## Y4P3S (R-3m, #166)
r2SCAN+rVV10 results
photon-energy span of the optically clear window above the lowest-lying plasmon mode: 0.37 eV
spectral bandwidth of optical hyperbolicity: 0.00 eV
C*: 7
color coordinate L*: 60
CIE a*: -1
CIE b*: -6

## PrThPd6 (P4/mmm, #123)
r2SCAN meta-GGA results
photon-energy span of the optically clear window above the lowest-lying plasmon mode: 0.46 eV
spectral bandwidth of optical hyperbolicity: 0.00 eV
C*: 1
color coordinate L*: 77
CIE a*: 0.00
CIE b*: -1

## ScHf2N3 (P-3m1, #164)
r2SCAN meta-GGA results
photon-energy span of the optically clear window above the lowest-lying plasmon mode: 0.18 eV
spectral bandwidth of optical hyperbolicity: 0.00 eV
C*: 39
color coordinate L*: 95
CIE a*: -12
CIE b*: 37

## In3S4 (R-3m, #166)
r2SCAN meta-GGA results
photon-energy span of the optically clear window above the lowest-lying plasmon mode: 1.02 eV
spectral bandwidth of optical hyperbolicity: 1.00 eV
C*: 13
color coordinate L*: 52
CIE a*: 8
CIE b*: -11

## SrY2O2 (I4/mmm)
r2SCAN+rVV10 results
photon-energy span of the optically clear window above the lowest-lying plasmon mode: 0.00 eV
spectral bandwidth of optical hyperbolicity: 0.00 eV
C*: 39
color coordinate L*: 73
CIE a*: -10
CIE b*: 38

## Ta3WSe2S6 (Imm2, #44)
r2SCAN meta-GGA results
photon-energy span of the optically clear window above the lowest-lying plasmon mode: 0.17 eV
spectral bandwidth of optical hyperbolicity: 0.32 eV
C*: 7
color coordinate L*: 61
CIE a*: -2
CIE b*: -6

## L21 Co2FeSn
r2SCAN meta-GGA results
photon-energy span of the optically clear window above the lowest-lying plasmon mode: 0.07 eV
spectral bandwidth of optical hyperbolicity: 0.00 eV
C*: 15
color coordinate L*: 82
CIE a*: 2
CIE b*: 15

## NaCd4O5 (Immm)
r2SCAN+rVV10 results
photon-energy span of the optically clear window above the lowest-lying plasmon mode: 1.05 eV
spectral bandwidth of optical hyperbolicity: 0.00 eV
C*: 16
color coordinate L*: 33
CIE a*: -4
CIE b*: -15

## Sc2HCl2 (P-3m1, #164)
r2SCAN meta-GGA results
photon-energy span of the optically clear window above the lowest-lying plasmon mode: 0.25 eV
spectral bandwidth of optical hyperbolicity: 0.27 eV
C*: 52
color coordinate L*: 73
CIE a*: -25
CIE b*: 45

## La2YC6 (C2/m)
r2SCAN meta-GGA results
photon-energy span of the optically clear window above the lowest-lying plasmon mode: 0.12 eV
spectral bandwidth of optical hyperbolicity: 0.00 eV
C*: 51
color coordinate L*: 88
CIE a*: -4
CIE b*: 51

## ordered ScSe0.75S0.25 (R-3m, #166)
r2SCAN meta-GGA results
photon-energy span of the optically clear window above the lowest-lying plasmon mode: 0.00 eV
spectral bandwidth of optical hyperbolicity: 0.14 eV
C*: 54
color coordinate L*: 74
CIE a*: -2
CIE b*: 54

## YMgO (Cmce, #64)
r2SCAN meta-GGA results
photon-energy span of the optically clear window above the lowest-lying plasmon mode: 0.15 eV
spectral bandwidth of optical hyperbolicity: 1.29 eV
C*: 1
color coordinate L*: 87.2
CIE a*: 0.00
CIE b*: 0.0

## Cs4Rb2O (P21/m)
r2SCAN meta-GGA results
photon-energy span of the optically clear window above the lowest-lying plasmon mode: 11.24 eV
spectral bandwidth of optical hyperbolicity: 0.00 eV
C*: 39
color coordinate L*: 52
CIE a*: 14
CIE b*: 36

## InZr4S8 (R-3m, #166)
r2SCAN meta-GGA results
photon-energy span of the optically clear window above the lowest-lying plasmon mode: 0.99 eV
spectral bandwidth of optical hyperbolicity: 0.48 eV
C*: 10
color coordinate L*: 61.3
CIE a*: 0.00
CIE b*: -10